| crystal | symmetry | case | functional | remark | substitution energy [eV] |
|---|---|---|---|---|---|
| Ti3TaAl4 | P4/mmm | Ga substituting for Al (next to 4 Al and 8 Ti), 1 in 16 | r²SCAN-L | doubtful: it includes the strain energy of another functional's geometry | -0.04 |